{"compound": "RuIr", "space_group": "R-3m", "system": "(11-20) surface, 9.5 Å film", "method": "revPBE", "remark": "doubtful: it includes the strain energy of another functional's geometry", "surface energy σ [J m⁻²]": 2.8}
{"compound": "TaSi2C3", "space_group": "P3m1, #156", "method": "DFT (r2SCAN)", "density of states within about 0.4 eV of the Fermi energy [states/eV per atom]": 0.189}